Computed values

When phosphorus-site sulfur (site 3 of 4) in AlB3P4 in R3m (sublattice concentration 1/16) is calculated with DFT (LDA) (remark: doubtful: it includes the strain energy of another functional's geometry), the substitution energy is -0.87 eV.
When gallium-site aluminum (site 3 of 3) in ordered In0.5Ga0.5P in P-4m2 (sublattice concentration 1/8) is calculated with DFT-PBEsol, the substitution energy is -0.33 eV.
When aluminum-site germanium (site 1 of 2) in Rh-Ni-Al compound RhNiAl2 in P4/mmm (sublattice concentration 1/12) is calculated with MACE-MPA-0 (machine-learned potential), the substitution energy is 1.33 eV.
We ran DFT (r2SCAN) on antimony-site arsenic in enargite-type Cu3SbS4 (sublattice concentration 1/4) and found that its substitution energy is 0.22 eV.
When lanthanum-site strontium (site 1 of 2) in Ca-La-Ir compound CaLa2Ir in R3m (sublattice concentration 1/14) is calculated with DFT (r2SCAN), the substitution energy is 0.60 eV.
We ran DFT-PBEsol on nitrogen-site silicon (next to 2 Ga and 2 In) in ordered In0.2Ga0.8N in Imm2 (sublattice concentration 1/15) (remark: doubtful) and found that its substitution energy is 4.27 eV.
When tungsten-site niobium in zinc tungsten fluoride (ZnWF6) in R-3 (sublattice concentration 1/4) is calculated with OFR2 (remark: doubtful: it includes the strain energy of another functional's geometry), the substitution energy is -3.91 eV.
We ran WC on gallium-site iron in indium gallium zinc oxide (InGaZnO4) in R3m (sublattice concentration 1/7) (remark: doubtful: it includes the strain energy of another functional's geometry) and found that its substitution energy is 1.62 eV.
When silicon-site bismuth in palladium silicide (Pd2Si) in Fm-3m (sublattice concentration 1/8) is calculated with DFT-PBEsol, the substitution energy is 2.56 eV.
We ran hybrid DFT (HSE06) on gallium-site zinc in MAX-phase Mo2GaC (sublattice concentration 1/8) (remark: doubtful: it includes the strain energy of another functional's geometry) and found that its substitution energy is 0.32 eV.
When gallium-site tin (next to 3 As and 1 P) in ordered In0.25Ga0.75P0.25As0.75 in P1 (sublattice concentration 1/12) is calculated with hybrid DFT (HSE06) (remark: doubtful), the substitution energy is 1.73 eV.
When scandium-site rhodium in ScAlO3 perovskite in Pnma (sublattice concentration 1/8) is calculated with DFT (LDA) (remark: doubtful: it includes the strain energy of another functional's geometry), the substitution energy is 8.65 eV.
We ran hybrid DFT (HSE06) on copper-site zinc in cesium copper oxide (CsCu3O2) in P-3m1 (sublattice concentration 1/18) and found that its substitution energy is 1.14 eV.
We ran MACE-MPA-0 (machine-learned potential) on Nb substituting for Zr (site 3 of 3) in HfZr3C2N2 in Pmm2 (1 in 12) and found that its substitution energy is 0.86 eV.
We ran r2SCAN+rVV10 on manganese-site chromium in manganese bismuth vanadium oxide (MnBiVO5) in P1 (sublattice concentration 1/4) (remark: doubtful: it includes the strain energy of another functional's geometry) and found that its substitution energy is 0.16 eV.
When Cu substituting for Mg (site 2 of 2) in Mg2Cd4SeTe5 in Pmm2 (1 in 4) is calculated with hybrid DFT (HSE06) (remark: doubtful: it includes the strain energy of another functional's geometry), the substitution energy is 2.60 eV.